amorphous InGaZnO4 with a low mass density of 5.24 g cm⁻³, Zn atom (neighbours O at 1.91, 1.93 and 2.08 Å; H at 1.61 Å; nearest metal Zn at 2.83 Å; 1.61 Å from the defect) at interstitial H (charge -1; as H on metal; nearest metals Zn at 1.6 Å, Zn at 1.7 Å, Ga at 3.0 Å, In at 3.1 Å and Zn at 3.1 Å) by LAK ΔSCF on r2SCAN geometries (remark: not checked against measurements; a learned potential made the glass; usually not the lowest form at this charge; includes a lasting rearrangement of the glass; without the cell's charged background, about 0.2 eV higher per unit of positive charge) => Zn 2p XPS binding energy shift vs. the mean over Zn atoms in the defect-free film -0.40 eV